Simulation summary

tetragonal ScZrFe2 [P4/mmm, tetragonal]
functional: r2SCAN
per-atom electron population of the occupied Sc(3d) states: 1.9
occupied Sc 3d band center relative to the Fermi level: -1.46 eV
per-atom electron population of the occupied Zr(4d) states: 3.3
occupied Zr 4d band center relative to the Fermi level: -2.10 eV
per-atom electron population of the occupied Fe(3d) states: 6.8
occupied Fe 3d band center relative to the Fermi level: -2.16 eV

zinc-blende gallium bismuthide
functional: r2SCAN+rVV10
volume per atom: 31.5 Å³ per atom

orthorhombic ordered Rb0.5Li0.5AcO2 [Cmcm, orthorhombic]
functional: r2SCAN
energy above the convex hull: 30 meV/atom
E_coh per atom: 5.43 eV per atom
density ρ: 6.69 g/cm^3
E_form (SOC): -2.840 eV per atom

orthorhombic TiCu4Zn [Pmmm, orthorhombic]
functional: r2SCAN
principal EFG component Vzz at the Ti site: 2.75 ×10²¹ V/m²
ηQ(Ti): 0.26
modulus of the titanium nuclear quadrupole coupling e²Qq/h: 16.4 MHz
highest-frequency Ti NQR line: 3.49 MHz
principal EFG component Vzz at the Zn site: -0.49 ×10²¹ V/m²
ηQ(Zn): 0.68

C21H24O8S2 [P1]
functional: r2SCAN+rVV10
splitting of the top two valence bands: 0.08 eV

rhombohedral BaHg(SeO4)2 [R-3, rhombohedral]
functional: r2SCAN
mean atoms-in-molecules (AIM) charge on Ba: 1.70 e
mean atoms-in-molecules (AIM) charge on Hg: 1.28 e
mean atoms-in-molecules (AIM) charge on Se: 2.91 e
mean atoms-in-molecules (AIM) charge on O: -1.10 e

Rb3K3CoF8 [R-3m]
functional: r2SCAN+U
nearest-neighbour Co–F distance: 2.09 angstrom
nearest-neighbour K–F distance: 2.61 angstrom
nearest-neighbour Rb–F distance: 2.74 angstrom

cubic VCoRhCu [F-43m, cubic]
functional: r2SCAN
volume per atom: 12.2 Å³ per atom